First-principles data

| Compound | Symmetry | System | Method | Remark | Smallest-magnitude principal value of the ²⁷Al hyperfine tensor [MHz] | Intermediate-magnitude principal component of A(²⁷Al) [MHz] | ²⁷Al principal hyperfine constant Aii (largest in magnitude) [MHz] |
|---|---|---|---|---|---|---|---|
| alpha-Al2O3 | R-3c | vacancy of Al next to interstitial H, charge -1, spin 1/2, about C1 symmetry, nucleus: Al with 6 O at 1.75 to 2.08 Å, 1.94 Å from the atom with the most spin | DFT-HSE06 | the isotropic part lacks core polarization | -12.7 | -16.3 | -16.3 |
| wurtzite AlN | P63mc | N interstitial, charge +2, spin 1/2, about C1 symmetry, nucleus: Al with 4 N at 1.82 to 1.99 Å, 2.54 Å from the atom with the most spin | DFT-HSE06 | the isotropic part lacks core polarization | 26.0 | 26.5 | 43.5 |